According to DFT (PBEsol), monoclinic Sr2FeCuO4 (space group No. 12) (pressure: 3 GPa) has a maximum atom-resolved spin moment of 2.360 μB.
At the DFT (r2SCAN) level, tetragonal Ta3W2 (space group No. 139) shows a DOS within ~0.2 eV of EF of 0.851 states/eV per atom, a modulus of rigidity (Hill average) of 59.79 GPa, a Hill-averaged Young's modulus of 165.7 GPa, a stiffness matrix element C11 of 347.1 GPa, a stiffness matrix element C12 of 180.4 GPa and a stiffness matrix element C13 of 194.8 GPa. When Ta0.6W0.4 (alloy, Im-3m) is measured, the Young's modulus is 290 GPa (polycrystal, powder metallurgy, read from smoothed curve).
At the hybrid DFT (HSE06) level, cubic Bi2Mo2O7 (space group No. 227) shows a maximum atom-resolved spin moment of 1.795 μB.
At the DFT (PBEsol) level, BaMgZn2 (space group R3m) shows a minimum optical phonon frequency ω_min at the Γ point (imaginary modes negative) of 64.84 cm^-1.
According to PBEsol+DMFT, orthorhombic NiGe (space group Pnma) has a largest paramagnetic-state d-shell local moment at long times of 0.026 μB, a largest instantaneous d-shell magnetic moment of 0.985 μB and a mass enhancement factor of 1.157.
According to DFT (PBEsol), rhombohedral Sc2AlSe (space group No. 160) has a ΔEf of -0.9 eV per atom.
At the hybrid DFT (HSE06) level, rhombohedral PbTl2Se2O8 (space group No. 166) shows a ρ_calc of 6.638 g/cc, an average nearest-neighbor distance of 1.868 angstrom, a lattice constant a of 5.863 angstrom, a cell length c of 22.73 angstrom and an average Pb-site bond length (6 nearest neighbors) of 2.644 angstrom.
According to GFN1-xTB (tight binding), trigonal GaAl5P6 (space group No. 157) (-0.5% [11-20] uniaxial strain) has an energy difference ΔE with respect to the unstrained lattice of 0.166 meV per atom and a stress along the uniaxial loading direction (positive for tension) of -0.512 GPa.
According to hybrid DFT (HSE06), monoclinic Gd3SbO3 (space group No. 12) (pressure: 5 GPa) (remark: not the ground state) has a maximum atom-resolved spin moment of 6.926 μB.
At the hybrid DFT (HSE06) level, ZrTi2Pt2NiGe3 (space group Cm) shows a calculated energy gap of 1.0 eV.
According to GW (G0W0@HSE06), monoclinic Mo3WO12 (space group No. 8) (+2% isotropic strain within the (001) plane) has a calculated lowest direct bandgap of 3.916 eV.
At the LDA (VWN) level, Fe6SnGe (space group P4/mmm) shows a magnetic moment per atom of 1.6 Bohr magnetons per atom.
At the BEEF-vdW level, tetragonal V2Rh (space group No. 139) shows a ΔEf of -0.2 eV per atom.
According to HSE06+D3(BJ), triclinic C4Br4S3 (space group No. 2) (lattice fixed to that of C4Cl4S3) (remark: doubtful) has a hole effective mass mh* harmonically averaged over directions of 2.525 mₑ.
According to WC, LiCo2SbSe4 (space group I-42m) (-1.5% biaxial strain in the (001) plane) has a DOS within ~0.2 eV of EF of 0.872 states/eV per atom.
According to DFT (PBEsol), orthorhombic BaSrAu3Ge4As (space group No. 25) has a calculated energy gap of 0.0 eV.
At the optB88-vdW level, rhombohedral HfZrTaS6 (space group No. 146) shows a ΔEf of -1.6 eV per atom.
At the SevenNet-l3i5 (machine-learned potential) level, orthorhombic Pt5NiGe3 (space group No. 38) (remark: without LO-TO splitting) shows a highest optical phonon frequency at Γ of 262 cm^-1.
According to hybrid DFT (HSE06), tetragonal HfAl8 (space group No. 139) has a calculated energy gap of 0.0 eV.
According to DFT (PBEsol), YbCuIn2 (space group Cmcm) (remark: doubtful) has a DOS within ~0.2 eV of EF of 2.048 states/eV per atom.
At the PET-MAD-S 1.6 (machine-learned potential) level, ZrTi2Mo (space group P4/mmm) shows an average volume per atom of 18 Å3/atom.
At the DFT (PBEsol) level, tetragonal HgAt2 (space group No. 122) shows a ΔEf of -0.4 eV per atom.
At the DFT (PBEsol) level, cubic MnCo (space group No. 221) (+3% [001] uniaxial strain) shows a DOS within ~0.2 eV of EF of 0.922 states/eV per atom, a mean magnitude of the group velocity on the Fermi surface of 3.113 10⁵ m/s, a spin polarization ratio near the Fermi energy of 81.34 %, a maximum atom-resolved spin moment of 2.750 μB, a spin-orbit-induced magnetic anisotropy energy (positive for an easy axis) of 0.022 meV per atom and a magnetocrystalline anisotropy energy density (positive for an easy axis) of 0.319 MJ/m³.
At the DFT (r2SCAN) level, tetragonal PbAgTeF (space group No. 129) (remark: without LO-TO splitting) shows a highest optical phonon frequency at Γ of 231 cm^-1.